We ran DFT-PBE on Cr3F6O6Sb4 [#197] and found that its ρ is 4.91 g/cm3, its signed distance to the hull of all other phases (positive above) is 191 meV atom⁻¹, its cohesive energy is 4.32 eV/atom and its Fermi-level density of states is 0.24 per eV per atom. When CH3SCl3 [#2] is calculated with r²SCAN+D4, the ρ is 1.90 g/cm3 and the signed distance to the hull of all other phases (positive above) is 180 meV atom⁻¹. We ran DFT-r2SCAN on Ca2MgSi6 [#164] and found that its volume per atom is 20.8 Å^3/atom. We ran DFT-r2SCAN on Ge2PtSbSr [#107] and found that its ρ is 8.01 g/cm3, its signed distance to the hull of all other phases (positive above) is 54 meV atom⁻¹, its cohesive energy is 4.20 eV/atom and its Fermi-level density of states is 0.23 per eV per atom.